First-principles data

Calculations on Sn3Pb2Si3 (Amm2) with DFT (PBEsol) (remark: doubtful: the cell and its end members may not have kept one structure) yield an energy relative to the composition-weighted average of Sn$_5$Si$_3$ and Pb$_5$Si$_3$ in their Amm2 forms of 21.80 meV per atom.